Simulation summary

At the PBEsol level, NbNiSn (F-43m) shows a C44 of 64.75 GPa, a polycrystalline Poisson's ratio ν (Hill average) of 0.308, a speed of sound (longitudinal, polycrystalline) of 5.418 km/s, a S-wave velocity of the polycrystalline material of 2.854 km/s and a Debye characteristic temperature from elastic data of 366.4 K. At the PET-OMat-S (machine-learned potential) level, Fe2Mn4Ni3Pt (P4mm) shows a C44 of 111.2 GPa and a polycrystalline Poisson's ratio ν (Hill average) of 0.369. At the PET-OMat-S (machine-learned potential) level, Co7Cu (R-3m) shows a C44 of 75.49 GPa and a polycrystalline Poisson's ratio ν (Hill average) of 0.281. At the EAM (force field) level, Ag3Cu (R-3m) shows a C44 of 29.26 GPa, a polycrystalline Poisson's ratio ν (Hill average) of 0.364, a speed of sound (longitudinal, polycrystalline) of 3.974 km/s, a S-wave velocity of the polycrystalline material of 1.837 km/s and a Debye characteristic temperature from elastic data of 245.4 K. At the HSE06 level, AgAl2LiS4 (I-4) shows a C44 of 33.77 GPa, a polycrystalline Poisson's ratio ν (Hill average) of 0.313, a speed of sound (longitudinal, polycrystalline) of 5.427 km/s, a S-wave velocity of the polycrystalline material of 2.829 km/s and a Debye characteristic temperature from elastic data of 343.8 K. According to PET-OMat-S (machine-learned potential), Al5Ni2Ti (I4/mmm) has a C44 of 94.86 GPa, a polycrystalline Poisson's ratio ν (Hill average) of 0.224, a speed of sound (longitudinal, polycrystalline) of 7.263 km/s, a S-wave velocity of the polycrystalline material of 4.334 km/s and a Debye characteristic temperature from elastic data of 593.6 K. According to PBEsol, Ag3As2Cs3 (R-3m) has a C44 of 9.15 GPa, a polycrystalline Poisson's ratio ν (Hill average) of 0.334, a speed of sound (longitudinal, polycrystalline) of 2.403 km/s, a S-wave velocity of the polycrystalline material of 1.200 km/s and a Debye characteristic temperature from elastic data of 126.6 K. At the SevenNet-l3i5 (machine-learned potential) level, Co3FeY2 (P63/mmc) shows a C44 of 14.23 GPa, a polycrystalline Poisson's ratio ν (Hill average) of 0.381, a speed of sound (longitudinal, polycrystalline) of 3.909 km/s, a S-wave velocity of the polycrystalline material of 1.714 km/s and a Debye characteristic temperature from elastic data of 229.5 K. At the EAM (force field) level, Co3Cu (P-6m2) shows a C44 of 56.77 GPa and a polycrystalline Poisson's ratio ν (Hill average) of 0.327. According to MACE-MPA-0 (machine-learned potential), Rh3Ru11 (P3m1) has a C44 of 161.8 GPa and a polycrystalline Poisson's ratio ν (Hill average) of 0.260. At the MACE-MPA-0 (machine-learned potential) level, BaAg2Al (R-3m) shows a C44 of 11.55 GPa, a polycrystalline Poisson's ratio ν (Hill average) of 0.275, a speed of sound (longitudinal, polycrystalline) of 3.296 km/s, a S-wave velocity of the polycrystalline material of 1.836 km/s and a Debye characteristic temperature from elastic data of 201.6 K. According to PET-OMAD-S (machine-learned potential), LaCuIn3 (I4mm) has a C44 of 31.89 GPa, a polycrystalline Poisson's ratio ν (Hill average) of 0.310, a speed of sound (longitudinal, polycrystalline) of 3.633 km/s, a S-wave velocity of the polycrystalline material of 1.905 km/s and a Debye characteristic temperature from elastic data of 222.2 K. At the MACE-MPA-0 (machine-learned potential) level, Au4Ni5 (I4/mmm) shows a C44 of 74.15 GPa, a highest Gamma-point phonon wavenumber of the calculated cell of 211.2 cm-1, a polycrystalline Poisson's ratio ν (Hill average) of 0.348, a speed of sound (longitudinal, polycrystalline) of 3.944 km/s, a S-wave velocity of the polycrystalline material of 1.902 km/s and a Debye characteristic temperature from elastic data of 263.3 K. At the EAM (force field) level, MoNi3Pt3 (P63/m) shows a C44 of 14.54 GPa, a polycrystalline Poisson's ratio ν (Hill average) of 0.432, a speed of sound (longitudinal, polycrystalline) of 3.719 km/s, a S-wave velocity of the polycrystalline material of 1.286 km/s and a Debye characteristic temperature from elastic data of 185.8 K. According to r2SCAN, As2Fe4Y (P42/mnm) (remark: doubtful) has a C44 of 5.96 GPa, a polycrystalline Poisson's ratio ν (Hill average) of 0.417, a speed of sound (longitudinal, polycrystalline) of 4.631 km/s, a S-wave velocity of the polycrystalline material of 1.746 km/s and a Debye characteristic temperature from elastic data of 238.0 K. At the PET-OMAD-S (machine-learned potential) level, Ti4MoIr5 (P4/mmm) shows a C44 of 84.75 GPa, a polycrystalline Poisson's ratio ν (Hill average) of 0.342, a speed of sound (longitudinal, polycrystalline) of 5.027 km/s, a S-wave velocity of the polycrystalline material of 2.463 km/s and a Debye characteristic temperature from elastic data of 337.2 K.